Formula & Symmetry & Method & Result & experiment \\
\hline
orthorhombic SrBiO$_2$I & Cmcm & GGA-PBE & ρ$_{calc}$ 6.29 g cm⁻³; E$_{compound}$ − E$_{competing}$ phases -115 meV atom⁻¹; atomisation energy per atom 4.17 eV/atom & - \\
Li3LaI3Br3 & P1 & r2SCAN+rVV10 & ρ$_{calc}$ 4.15 g cm⁻³; atomisation energy per atom 3.47 eV/atom & - \\
tetragonal LiNiO$_2$ & I4$_1$/amd & r2SCAN+U & ρ$_{calc}$ 4.92 g cm⁻³; E$_{compound}$ − E$_{competing}$ phases 30 meV atom⁻¹; density of states at the Fermi level 0.15 per eV per atom & LiNiO2 (layered, R-3m): density 4.7 g/cm³ \\
monoclinic PO$_2$Br & Cc & r2SCAN+rVV10 & ρ$_{calc}$ 2.90 g cm⁻³; atomisation energy per atom 4.24 eV/atom & - \\
rhombohedral NaBC & R3m & r2SCAN+rVV10 & ρ$_{calc}$ 2.55 g cm⁻³; E$_{compound}$ − E$_{competing}$ phases 118 meV atom⁻¹; atomisation energy per atom 5.07 eV/atom & - \\
cubic Rb$_3$YCl$_6$ & Fm$\bar{3}$m & r2SCAN+rVV10 & ρ$_{calc}$ 2.59 g cm⁻³; E$_{compound}$ − E$_{competing}$ phases 93 meV atom⁻¹; atomisation energy per atom 3.90 eV/atom & - \\
NbNiP & Pnma & r²SCAN & ρ$_{calc}$ 7.86 g cm⁻³; E$_{compound}$ − E$_{competing}$ phases -37 meV atom⁻¹; atomisation energy per atom 5.74 eV/atom; density of states at the Fermi level 0.17 per eV per atom & - \\
TiVO2 & R-3m & GGA-PBE & ρ$_{calc}$ 5.57 g cm⁻³; E$_{compound}$ − E$_{competing}$ phases 380 meV atom⁻¹; atomisation energy per atom 6.15 eV/atom; density of states at the Fermi level 0.37 per eV per atom & - \\
orthorhombic LiMnCrO$_4$ & Imma & r2SCAN+U & ρ$_{calc}$ 4.30 g cm⁻³; E$_{compound}$ − E$_{competing}$ phases -33 meV atom⁻¹ & - \\
Be(OH)2 & P212121 & r²SCAN & ρ$_{calc}$ 1.94 g cm⁻³; E$_{compound}$ − E$_{competing}$ phases -5 meV atom⁻¹; atomisation energy per atom 4.65 eV/atom & density 1.926 g/cm³ (293 K, crystalline), cohesive energy 517.98 kcal/mol, or 4.4924 eV per atom (single crystal, atomization enthalpy at 298.15 K) \\
Nb6RhSn & F4132 & GGA-PBE & ρ$_{calc}$ 8.99 g cm⁻³; E$_{compound}$ − E$_{competing}$ phases 23 meV atom⁻¹; atomisation energy per atom 6.56 eV/atom; density of states at the Fermi level 1.12 per eV per atom & - \\
anti-K2NiF4-type K$_4$OBr$_2$ & - & r²SCAN & ρ$_{calc}$ 2.52 g cm⁻³; E$_{compound}$ − E$_{competing}$ phases -3 meV atom⁻¹; atomisation energy per atom 2.92 eV/atom & - \\